Simulation summary

The reaction Sc* + 3 F* + HBr(g) → Sc vacancy + ScF2Br(g) + HF(g) at a top Sc atom (originally bonded to 6 F) on sixfold-coordinated site on ScF₃(100) (1.62 nm² supercell) was studied in HSE06-D3(BJ)//r2SCAN+rVV10 (remark: r2SCAN+rVV10 missed its lab check on which materials etch; includes a rearrangement of the surface; the vacancy's form may be peculiar to r2SCAN+rVV10), where its overall reaction energy per removed atom equals 5.08 eV.

Within RPBE//r2SCAN+rVV10, the etch step (*CH2)SiF(CH3)2 + H2O(g) → *CH3 + SiF(CH3)2(OH)(g) (H2O breaking the last Si-C back bond) on α-cristobalite SiO2(101) with 4.9 single silanols per nm² (1.63 nm² cell) (remark: r2SCAN+rVV10 missed its lab check on barriers) is found to have a ΔE‡ relative to the adsorbed reactants of 2.28 eV, an E(TS) − E(separated reactants) of 1.97 eV and a ΔE‡_rev (adsorbed products → TS) of 2.96 eV.

The reaction CH3* → CH2* + H* (decomposition of an adsorbed fragment; the group's H moves to a surface As atom that is bonded to its site, and its C atom bonds to a surface In atom that is two bonds from its site) at two bonded surface atoms (In-CH3 and As-H) on otherwise clean InAs(110) (1.57 nm² cell) was studied in rev-vdW-DF2//r2SCAN+rVV10 (remark: not checked against measurements), where its reaction energy equals 1.77 eV.

An ordered monolayer of the phosphonic acid C10H6F17O3P (R-PO(OH)2 → RPO3* + H2, R = 1H,1H,2H,2H-perfluorodecyl) on clean aluminum (111) surface (surface density 2.42 molecules per nm², 1 in each cell) was studied in optB88-vdW on rev-vdW-DF2 geometries (remark: this kind of calculation missed its lab check; such changes were mostly too negative; noisy by about 0.05 eV; a thicker slab binds a little more weakly), where its Φ_coated − Φ_uncoated equals 0.53 eV.

Within a mean-field microkinetic model on RPBE//rev-vdW-DF2 (worse than guessing on published processes), CpNi(allyl)/Si₃H₈ thermal ALD of NiSi on Ni/Si-terminated NiSi(010), cell axes ordered b < a < c (doses: 10 Pa for 2 s then 100 Pa for 10 s, with 5 s purges) (remark: this model missed its lab check; growth from the precursor alone may be false; the precursor already loosens a ligand as it lands; the model has no sink for the precursor's carbon, so any that stays limits growth; no sign that the precursor is stable; saturation is unsure, as dense layers rebuild the surface; near this end, a gap in growth may be false, as a full layer can jam in the model) is found to have a highest temperature of the ALD window, scanned from 50 to 400 °C of 75 °C.

B on Si's site next to Sc on Si's site in 4H-SiC (P63mc) (4H polytype, charge -1, spin 1/2, on the hexagonal site of Si and the quasi-cubic site of Si, about Cs symmetry, nucleus: C with 1 B at 1.74 Å and 3 Si at 1.89 Å, 2.71 Å from the atom with the most spin, mean of 2 alike) was studied in HSE06, where its ¹³C isotropic hyperfine parameter a_iso equals 14.7 MHz, its ¹³C anisotropic hyperfine parameter b (A∥ = a + 2b) equals 2.86 MHz, its atomic spin population (Voronoi partitioning) equals 0.024 electrons, its atomic s spin population ρ_s (PAW sphere) equals 0.003 electrons and its p-projected spin magnetization within the atom's PAW sphere equals 0.014 electrons.

Within rev-vdW-DF2//r2SCAN+rVV10, the removal of one surface atom as Ir(g) on F-covered Ir(100) at a coverage of 0.9 F atoms/nm², starting from the clean surface (1.18 nm² supercell) (remark: not checked against measurements; an upper bound) is found to have an E_removal (easiest site found, any ligands from the surface) of 8.27 eV.

The band of the W-F stretch of F bonded to Mo and W (2 modes per cell) at the reacting site after the step WF6 → WF5* + F* on pristine Mo(110) (1.1 nm² surface cell) was studied in r2SCAN+rVV10 (remark: such values missed their lab check in r2SCAN+rVV10; the product may have lower forms), where its intensity-weighted band centre (harmonic) equals 508 1/cm.